Simulation summary

Calculations on Cs2PuBr5Cl [Cm] with HSE06+SOC yield a largest local spin magnetic moment μ$_{spin}$ of 3.705 μ_B and a max. abs. orbital moment on a single atom of 4.126 μ_B.
Calculations on ZrAuIn [F$\bar{4}$3m, no. 216] with GW (G0W0@r2SCAN) yield a calculated E$_{gap}$ of 0.67 eV.
With MS1, we obtain for Nb$_3$Ru$_4$Cu [I4/mmm, no. 139] (remark: doubtful: it includes the strain energy of another functional's geometry) a ΔH$_f$ of -0.28 eV atom⁻¹.
Calculations on Nb$_5$Pd [Cmmm, no. 65] (+2% biaxial (010) strain at constant perpendicular cell length) with PET-OMat-S (machine-learned potential) (remark: without LO-TO splitting) yield a highest-frequency Γ mode without LO–TO splitting of 207 cm⁻¹.
Calculations on Al$_4$NP$_2$As [P$\bar{4}$m2, no. 115] with DFT-LDA yield a G$_{VRH}$ of 53.33 GPa, a VRH Young's modulus of 135.8 GPa, an elastic stiffness constant C$_{11}$ of 186.3 GPa, an elastic stiffness constant C$_{12}$ of 51.88 GPa and an elastic stiffness constant C$_{13}$ of 75.14 GPa.
Calculations on Na$_3$Sr$_3$AsSb$_2$ [P$\bar{6}$2m, no. 189] (under 3 GPa) with vdW-DF2 yield a calculated direct band gap of 1.140 eV.
Calculations on MgHfCu2Ga2 [P-3m1] with PET-OMAD-S (machine-learned potential) yield a lowest ω$_{opt}$(Γ) (< 0 if imaginary) of 64.12 cm⁻¹.
Calculations on MgCdO$_2$ [R$\bar{3}$m, no. 166] (+2.4% equibiaxial strain in (0001)) with PET-OMAD-S (machine-learned potential) yield a strain energy E$_s$ of 9.806 meV/atom and an avg. in-plane stress (+ = tension) of 5.568 GPa.